Crystal; Symmetry; System; Functional; Remark; Result
fully passivated Ge(100)-2×1 with one SH on each dimer atom along one side of the row and one H on each along the other; -; band of the S-H stretch of weakly hydrogen-bonded SH bonded to Ge (3 modes per cell), cell area 1.3 nm²; r²SCAN+rVV10; -; "bond length averaged over the stretching bonds 1.348 Å; longitudinal Cartesian force constant between the bonded atoms 24.2 eV/Å²; H···S hydrogen-bond length 2.80 Å"
La-doped tetragonal (P42/nmc) HfO₂ with La on 12.5% of cation sites and compensating vacancies on 3.12% of O sites; -; in-plane lattice fixed to the polar phase's (001) plane at +2% biaxial strain, most stable orientation of this phase, one Hf₂₈La₄O₆₂ special quasirandom structure; GGA-PBEsol; "the same calculation in r2SCAN+rVV10 missed its lab check; the tetragonal cell is distorted, and is tetragonal only on average"; "mean static dielectric constant at fixed strain 33.1; out-of-plane static permittivity at fixed strain, fourfold axis in plane 40.7; minimum principal value of the static relative permittivity tensor at fixed strain 23.4; intermediate principal low-frequency dielectric constant at constant strain, ionic plus electronic 30.1; highest principal component of the static clamped-strain permittivity 45.8"
free-standing rutile (P42/mnm) SnO₂(101) slab with 3 cation layers; -; pristine surface; r²SCAN+rVV10; not checked against measurements; mean interplanar spacing of cation planes 1 and 2 over both film surfaces, indexed from each surface inwards 2.620 Å
vapor-phase exchange reaction [Pt(acac)2] + BCl₃ → [Pt(acac)Cl] + BCl₂OC(CH₃)(CHC(CH₃)(O)); -; acac: acetylacetonate; transition-state theory with Eckart tunneling on PBE0-D3(BJ)//ωB97X-D3(BJ); "not checked against measurements; the pair may be trapped as a complex"; "log₁₀[k_∞(100 °C)/(cm³ molec⁻¹ s⁻¹)] -19.7; log₁₀[k_∞(200 °C)/(cm³ molec⁻¹ s⁻¹)] -18.7; log₁₀[k_∞(300 °C)/(cm³ molec⁻¹ s⁻¹)] -18.0; log₁₀[k_∞(400 °C)/(cm³ molec⁻¹ s⁻¹)] -17.5"
single silicon vacancy near the boundary between SiO₂ and (110) Si₀.₇₅Ge₀.₂₅ epitaxially strained to Si; -; z = 0.8 Å into Si₀.₇₅Ge₀.₂₅, with z = 0 at interface 2, site surrounded by 1 O and 3 Si nearest neighbours; HSE; "one site in one model; one charge is only metastable; includes a wider rearrangement of the stack; its rebonding leaves an atom further out short of a bond; not converged with the cell's size; this method missed its lab check; includes rebonding"; ΔQ (+1/0) 19.6 amu^½ Å
TiSi; Pnma; (101) slab, FeB-type structure, axes b < c < a, 15.8 Å slab, relaxed in the 1×1 cell, cut between atomic planes 0.38 Å apart, with Ti outermost on both sides; r²SCAN; r2SCAN probably overstates the clean faces' magnetism; E_vac − E_F 4.3 eV
polar orthorhombic (Pca21) ZrO2 with Si on 3.12% of the cation sites and Ce on 3.12% of the cation sites; -; stress-free, one quasi-random Zr30SiCeO64 cell; r²SCAN+rVV10; -; "volume per cation site 34.00 Å3; mean polar shift of the anions from ideal fluorite positions 0.254 Å"
Hf(NH₃)Cl₄* dissociation to Hf(NH₃)Cl₃* + Cl* on the HfN(100) surface exposing both Hf and N; -; -; harmonic transition-state theory on rev-vdW-DF2; this method missed its lab check on barriers; "log10 k_f(200 °C) in s⁻¹ 2.6; log10 k_f(300 °C) in s⁻¹ 4.4; log10 k_f(400 °C) in s⁻¹ 5.6; log10 of the backward rate constant in site⁻¹ s⁻¹ at 300 °C and unit coverages 9.9"
C; Fd3̄m; defect pair of Be at a substitutional site and a lattice vacancy (Be_C–v_C), charge -2, spin 1, about C3v symmetry, nucleus: C with 4 C at 1.51 to 1.55 Å, 1.51 Å from the atom with the most spin, mean of 6 alike; HSE; -; "isotropic HFCC for ¹³C -6.49 MHz; ¹³C anisotropic hyperfine parameter b (A∥ = a + 2b) 1.03 MHz; site spin magnetisation (Voronoi-cell integration) 0.003 electrons; integrated s spin density inside the atomic PAW sphere -0.002 electrons; p-orbital spin population in the atom's PAW sphere -0.005 electrons"
hydroxylated m-HfO₂(001) at a bridging OH coverage of 7.6 nm⁻²; -; "N atom (bonded to 2 H and N, and to Hf of the surface; donating an H bond to O) of intact adsorbed N2H4, areal coverage of 0.95 per square nanometer"; PBEsol ΔSCF on r²SCAN+rVV10 geometries; its lab check passed, but had no case like this; N 1s core ionization energy (relative to the vacuum level of the surface with no adsorbate, calibrated using one experimental peak) 405.71 eV
W(110), with half a layer of O in threefold hollows (2×1); -; "band of the rock of CH3 bonded to Si (the highest in wavenumber of 3 such; 3 modes per cell) at the reacting site after the step SiMe3(NMe2) → SiMe3* + NMe2*, 1.1 nm² cell"; rev-vdW-DF2; "such values missed their lab check in r2SCAN+rVV10; the product may have lower forms"; intensity-weighted mean harmonic frequency 830 cm⁻¹
amorphous indium-gallium oxide (1:5 In:Ga); -; "O atom (bonded to 3 Ga; 2.70 Å from the defect) at an O vacancy holding two H (charge +2; as one H on metal and a hydroxyl; the missing O was bonded to 1 In and 2 Ga; nearest metals Ga at 1.8 Å, Ga at 1.9 Å, In at 2.5 Å, Ga at 3.2 Å and Ga at 3.6 Å)"; HSE06 on r²SCAN geometries; "such values missed their lab check; a learned potential made the glass"; ¹⁷O QCC (C_Q) 6.05 MHz
CH₄* → CH₃* + H* on Al/Co-terminated CoAl(110) with 4.4 preadsorbed AlCl per nm²; -; surface cell area 0.91 nm²; rev-vdW-DF2; "not checked against measurements; the program warned about an electronic state"; ΔE_r (each adsorbed species calculated separately) -0.29 eV
interfacial N dangling bond backed by three Ga, with F added, in Al₂O₃/Al₀.₂₅Ga₀.₇₅N(0001); -; 1.2 Å into the Al₀.₂₅Ga₀.₇₅N from its (0001̄) nitrogen-face interface with Al₂O₃ (interface 2); HSE; "one site in one model; the site was built around H, so may be tight; a lower structure may be missing; the passivant doesn't stay bonded at the defect; the defect moves or rebonds away from this site; its depth differs with its charge; not checked against measurements"; "binding energy (bound if positive) versus interstitial F at a depth of 5.1 Å in Al₀.₂₅Ga₀.₇₅N, Fermi energy at mid-gap of Al₀.₂₅Ga₀.₇₅N 2.27 eV; binding energy (bound if positive) versus interstitial F at a depth of 5.1 Å in Al₀.₂₅Ga₀.₇₅N, Fermi energy at the CBM of Al₀.₂₅Ga₀.₇₅N 2.19 eV"
shorted FeCAP made of (001)-oriented Pca21 HfO₂ and (111)-oriented, titanium-terminated TiN electrodes; -; 8 cation planes thick, rock-salt TiN strained to fit the film, abrupt single-domain model, polarization counted from cubic fluorite, with 1/2 O removed for each outermost cation at its top interface, polarized away from the top interface, planes counted from the interface that the polarization points away from; r²SCAN+rVV10; not checked against measurements; "out-of-plane component of the cation–anion relative polar displacement for cation layer 2 0.27 Å; out-of-plane component of the cation–anion relative polar displacement for cation layer 3 0.28 Å; out-of-plane component of the cation–anion relative polar displacement for cation layer 4 0.29 Å; out-of-plane component of the cation–anion relative polar displacement for cation layer 5 0.29 Å; out-of-plane component of the cation–anion relative polar displacement for cation layer 6 0.29 Å; out-of-plane component of the cation–anion relative polar displacement for cation layer 7 0.29 Å"
an extra Ir atom in amorphous ZnSnO3; -; charge +3, mean over cells; HSE06 on r²SCAN geometries; "not checked against measurements; a learned potential made the glass; a saddle is unconfirmed"; barrier to diffuse 10 Å from its lowest-energy site 4.19 eV
H-covered 3C-SiC(001)(2×1); -; "reaction CH4(g) + H* → CH3* + H2(g) (exchange with a surface group; the two bonds swap partners) at a surface Si atom, 1.52 nm² surface cell"; ωB97M-V//r²SCAN+rVV10; not checked against measurements; "activation barrier relative to the adsorbed state 3.54 eV; energy of the transition state above the separated reactants 3.41 eV; reverse barrier from the adsorbed products 3.15 eV; overall energy barrier including desorption (largest rise from any state to a later one) 3.54 eV"
wurtzite AlN with 2.08% of the anions replaced by As; -; fully relaxed Al₄₈N₄₇As supercell; r²SCAN+rVV10; not checked against measurements; "unit-cell edge length a 3.122 Å; c-axis lattice parameter 5.003 Å"
OH-functionalized amorphous InGaZnO₄ (6.9 groups/nm²); -; reaction O-H* + InCp → O-In* + CpH (first ligand exchange), 1.16 nm² supercell; transition-state theory on rev-vdW-DF2//r²SCAN+rVV10; "r2SCAN+rVV10 missed its lab check on barriers; a higher saddle may lie on the way; one patch of a glass that a learned potential made"; log_10 k(400 °C) for barrier crossing by the adsorbed reactant (k in s⁻¹) 9.9
Ru; P63/mmc; Al-P pair (Al on Ru's site and P on Ru's site), 96-site supercell, 2.90 Å apart, on lattice sites 2.65 Å apart, sharing 2 host neighbours; RPBE on rescaled r²SCAN geometries; "the same calculation in r2SCAN missed its lab check on indium's pairs in Cu and Ag; the interaction reaches far, so further shells and periodic images may matter"; binding energy (positive for attraction) 0.134 eV
a-C:H (36 at.% H, C₉₆H₅₄); -; reaction C=C + HBr → C(Br)-CH of one molecule with one C=C bond, at one 1.34 Å bond picked as typical, with the attacked C bonded to 1 H and 2 C, and the double bond's other C to 3 C at angles of 113° and 127° to the bond; r²SCAN+rVV10; "barely checked against measurements; the glass is a bond-switching model; probably about 0.2 eV too low, to judge by coupled cluster on molecules; the highest of 2 saddles"; TS energy (relative to the isolated molecule and bare glass) 1.58 eV
amorphous indium-gallium oxide (3:1 In:Ga); -; "In atom (with a share of the trapped electrons; neighbours O at 2.17, 2.17, 2.25 and 2.33 Å; nearest metal In at 2.91 Å; 2.66 Å from the defect) at an O vacancy holding one H (charge -1; as H on metal; the missing O was bonded to 3 In and 1 Ga; nearest metals In at 1.9 Å, In at 2.0 Å, Ga at 2.1 Å, In at 2.7 Å and Ga at 3.7 Å)"; HSE06 on r²SCAN geometries; "such values missed their lab check, which had only other elements; a learned potential made the glass; it may ionize in a larger cell; metals trap two of the electrons, and in HSE06 such forms are almost never as stable as charge +1"; "¹¹⁵In quadrupolar coupling constant C_Q -201 MHz; electric field gradient asymmetry parameter 0.20"
the reaction CC(O)O* → CO2* + C* on Ir(100); -; -; harmonic transition-state theory on RPBE//rev-vdW-DF2; -; "log10 k_f(200 °C) in s⁻¹ 8.3; log10 k_f(300 °C) in s⁻¹ 9.3; log10 k_f(400 °C) in s⁻¹ 10.0; log10 of the backward rate constant in site⁻¹ s⁻¹ at 300 °C and unit coverages 8.2"
MoSi₂; I4/mmm; substitutional Co on the Si site (Co_Si); optB86b-vdW on r²SCAN geometries; "not checked against measurements; may not be converged with the cell's size"; dissolution energy of Co with elemental bulk Co and Si as reference states 2.08 eV